Computed values

According to HSE06 on r²SCAN geometries, a Zn atom (bonded to 5 O at 1.98 to 2.32 Å) in amorphous In-Ga-Zn oxide (In:Ga:Zn = 4:2:3) (defect-free, quenched sample 4) (remark: such values missed their lab check; a learned potential made the glass) has a ⁶⁷Zn quadrupolar coupling constant C_Q of -11.4 MHz.

According to DFT-r2SCAN, a Zn atom (bonded to 5 O at 2.00 to 2.12 Å) in amorphous phase of InGaZnO$_4$ (3 K/ps quench) (defect-free, melt-quenched sample 1) (remark: such values missed their lab check; a learned potential made the glass; the sign means little, as η is near 1) has a ⁶⁷Zn quadrupolar coupling constant C_Q of -13.9 MHz and an electric field gradient asymmetry parameter of 0.99.